Computed values

the Boltzmann equation for a metal (r2SCAN, scaled by Ziman's formula, with PBEsol's spin-orbit correction) predicts that Pd$_{12}$TaY$_3$ (space group P4/mmm) has a phonon-limited resistivity at 77 K by Ziman's formula in r2SCAN, with any correction for spin-orbit coupling of 1.56 μΩ cm.
Boltzmann equation in PBEsol predicts that Ga$_2$Sc$_4$O (space group Fd-3m) (temperature: 300, grain: 20) (remark: without scattering by electrons; metallic, and in good metals electrons carry most of the heat; the lattice part leaves out scattering by electrons, so may be too high) has a mean lattice thermal conductivity at 300 K by the Boltzmann equation in PBEsol of 2.27 W/(m K), a lattice thermal conductivity in its worst direction at 300 K by the Boltzmann equation in PBEsol of 2.27 W/(m K), a ratio of the best direction's lattice thermal conductivity to the worst's at 300 K by the Boltzmann equation in PBEsol of 1.00 and a mean lattice thermal conductivity in grains of 20 nm at 300 K by the Boltzmann equation in PBEsol of 1.27 W/(m K).